The (110) surface of Hf5In3 (P4/mmm) (4.3 Å film) was studied in r2SCAN+D3(BJ), where its work function equals 4.08 eV.

Within v2-sregTM, the (110) surface of Ag₄Zr (I4/m) (t_film = 18.5 Å) is found to have a work function of 4.47 eV.

Within r²SCAN, ordered Ga₀.₆Al₀.₄As₀.₂P₀.₆Sb₀.₂ (C2) is found to have a formation energy from the elements of -0.47 eV per atom.

Within r²SCAN, MgSbSe₂Br (C2/m) is found to have a mean atomic volume of 26.7 A^3/atom.